Calculated properties

Task: estimate the HISS result for the N_O substitutional defect near the amorphous SiO2–amorphous InGaZnO4 interface, model 2 (3.5 Å from interface 2 on the amorphous InGaZnO4 side) (remark: one site in one model; a metastable level in HSE06; the glass itself may hold the carrier; includes a wider rearrangement of the stack; the same calculation in HSE06 missed its lab check).
Answer: (+3/+2) charge transition level above the VBM of amorphous InGaZnO4 2.97 eV and (+1/0) charge transition level above the VBM of amorphous InGaZnO4 0.86 eV